MgNiPdSn in F-43m, No. 216 / DFT (r2SCAN) (remark: metallic, and in good metals electrons carry most of the heat) / ratio of bulk to shear moduli (K/G): 2.97 / P-wave velocity VP: 4.73 km/s / S-wave velocity VS: 2.28 km/s / average elastic wave velocity vm: 2.56 km/s / Debye characteristic temperature: 306 K / lower limit of lattice thermal conductivity: 0.83 W/(m K)